tetragonal LaTiO2S in P4/mmm, tetragonal by PET-OMat-S (machine-learned potential) -> K0 135 GPa
HfNbGe4 in F222 by PET-MAD-S 1.6 (machine-learned potential) -> K0 124 GPa
orthorhombic SrSc2TiO6 in Imm2, orthorhombic by MACE-MPA-0+D3(BJ) (machine-learned potential) -> K0 118 GPa
tetragonal tantalum arsenide in I4_1md, tetragonal, at the lattice parameters of TaP by DFT-PBEsol -> K0 289 GPa